First-principles data

orthorhombic Hf0.5Zr0.5O2(100) on amorphous SiO2, Zr atom (bonded to 1 H at 2.03 Å and 6 O at 2.07 to 2.50 Å; bonded to the added H; 1.4 Å into the orthorhombic Hf0.5Zr0.5O2 from the interface) at an O vacancy with added 2 H (charge +2; 0.7 Å into the amorphous SiO2 from the interface) in a stack by PBEsol ΔSCF on HSE06 geometries (remark: atoms' shifts narrowly missed their lab check; one small model of the interface; the alloy is an ordered stand-in; includes a wider rearrangement of the stack) => EB(Zr 3d, with defect) − EB(Zr 3d, same atom without defect) 0.41 eV, Zr 3d core-level shift in the initial-state approximation, with respect to the same atom in the absence of the defect 0.54 eV, Zr 3d chemical shift due to final-state effects, relative to the same atom in the defect-free system -0.13 eV